| Formula | Symmetry | Theory | Magnetic moment per atom [μ_B/atom] | measured |
|---|---|---|---|---|
| LiYSb | P63/mmc | DFT-r2SCAN | 0.00 | - |
| La₂AgIn | No. 225 | DFT-PBE | 0.09 | - |
| Fe3Si | Pm-3m | DFT-PBE | 1.55 | Fe3Si (D0_3, Fm-3m): saturation moment per atom = 1.15 μB (polycrystal, 300 K, MPMS magnetometry) |
| (PH₃S)(PH₃Se) | No. 1 | r2SCAN+D4 | 0.00 | - |